Simulation summary

[ωB97M-V//ωB97X-D3(BJ)] the gas-phase ion-pair formation e⁻ + Mg(iPr-amd) → Mg⁺ + iPr-amd⁻ + e⁻, iPr-amd: N,N'-diisopropylacetamidinato (remark: not checked against measurements): Eth (thermochemical, 0 K) = 8.08 eV
[r2SCAN-D4//ωB97X-D3(BJ)] the gas-phase dissociative ionization e⁻ + ZnCl(NSi2H6) → Zn(NSi2H6) + Cl⁺ + 2 e⁻ (remark: not checked against measurements): Eth (thermochemical, 0 K) = 17.51 eV
[B2GP-PLYP-D3(BJ)//ωB97X-D3(BJ)] gas-phase dissociative ionization e⁻ + BMeF2 → BF2 + CH3⁺ + 2 e⁻ (remark: not checked against measurements): Eth (thermochemical, 0 K) = 14.36 eV
[r2SCAN-D4//ωB97X-D3(BJ)] gas-phase dissociative ionization e⁻ + Zn(SMe)2 → Zn(SMe) + SMe⁺ + 2 e⁻ (remark: not checked against measurements): Eth (thermochemical, 0 K) = 12.28 eV
[PBE0-D3(BJ)//ωB97X-D3(BJ)] gas-phase DI process e⁻ + ZrF(NH₂) → 2e⁻ + ZrF⁺ + NH₂ (remark: not checked against measurements; a ground state's spin is unsure): Eth (thermochemical, 0 K) = 11.01 eV
[ωB97M-V//ωB97X-D3(BJ)] gas-phase ion-pair formation e⁻ + HfMe(NMe2)2 → Hf(NMe2)2⁺ + CH3⁻ + e⁻ (remark: not checked against measurements): Eth (thermochemical, 0 K) = 8.74 eV
[ωB97M-V//ωB97X-D3(BJ)] gas-phase DEA channel AlCl₃(OH₂) + e⁻ → AlCl₃⁻ + H₂O (remark: not checked against measurements): Eth (thermochemical, 0 K) = -0.12 eV
[PBE0-D3(BJ)//ωB97X-D3(BJ)] the gas-phase ion-pair formation e⁻ + Ru(acac)(cod) → Ru(acac)⁻ + cod⁺ + e⁻, acac: acetylacetonato, cod: 1,5-cyclooctadiene (remark: not checked against measurements): Eth (thermochemical, 0 K) = 11.59 eV
[ωB97M-V//ωB97X-D3(BJ)] gas-phase dissociative electron attachment e⁻ + AsH2(tBu) → AsH(tBu) + H⁻ (remark: not checked against measurements): Eth (thermochemical, 0 K) = 2.33 eV
[PBE0-D3(BJ)//ωB97X-D3(BJ)] the gas-phase dissociative electron attachment e⁻ + HfCp2Me2 → HfCp2Me⁻ + CH3 (remark: not checked against measurements): Eth (thermochemical, 0 K) = 2.68 eV
[r2SCAN-D4//ωB97X-D3(BJ)] gas-phase dissociative ionization e⁻ + InCl2(OEt) → InCl2⁺ + OEt + 2 e⁻ (remark: not checked against measurements; a structure keeps a stray imaginary mode): Eth (thermochemical, 0 K) = 10.89 eV
[ωB97M-V//ωB97X-D3(BJ)] gas-phase negative ion formation via e⁻ + CF₂Br → CFBr⁻ + F (remark: not checked against measurements): Eth (thermochemical, 0 K) = 2.73 eV
[B2GP-PLYP-D3(BJ)//ωB97X-D3(BJ)] the gas-phase dissociative ionization e⁻ + TeMe(SMe) → Te(SMe) + CH3⁺ + 2 e⁻ (remark: not checked against measurements): Eth (thermochemical, 0 K) = 11.85 eV
[r2SCAN-D4//ωB97X-D3(BJ)] the gas-phase dissociative ionization e⁻ + Mo(EtCp)2H → Mo(EtCp)2⁺ + H + 2 e⁻ (remark: not checked against measurements): Eth (thermochemical, 0 K) = 8.30 eV
[CCSD(T)//ωB97X-D3(BJ)] gas-phase EI fragmentation pathway InClBr + e⁻ → InCl + Br⁺ + 2e⁻ (remark: not checked against measurements): Eth (thermochemical, 0 K) = 12.96 eV
[ωB97M-V//ωB97X-D3(BJ)] gas-phase dissociative electron attachment e⁻ + HfEtCl2 → HfEtCl⁻ + Cl (remark: not checked against measurements): Eth (thermochemical, 0 K) = 4.42 eV